Computed values

[r2SCAN+rVV10] Ba3ScInN4 (space group P21/m): calculated electronic band gap = 0.00 eV
[r2SCAN] Ni3Pd9B2 (space group P-3m1): calculated electronic band gap = 0.00 eV
[r2SCANh] MgScHfTiO6 (space group R3): calculated electronic band gap = 2.02 eV
[HSE06] Ba5Ti2Re2O13 (space group Cmcm): calculated electronic band gap = 0.80 eV
[r2SCAN0] potassium neodymium tetraphosphate (KNdP4O12) (space group P2_1) (remark: 4f levels left out): calculated electronic band gap = 8.59 eV
[r2SCAN] TaSi (space group Cm): calculated electronic band gap = 0.00 eV
[r2SCAN+rVV10] LaScSnO5 (space group Pbam): calculated electronic band gap = 4.04 eV
[HSE06] Fe3Sc5O12 (space group P-6m2): calculated electronic band gap = 3.23 eV